DFT results

Task: estimate the SevenNet-0 (machine-learned potential) result for Co11Pb3Si2 (No. 123) (remark: doubtful: the cell and its end members may not have kept one structure).
Answer: ΔE_mix vs. Pm-3m Co11Si5 and Pm-3m Co11Pb5 35.15 meV/atom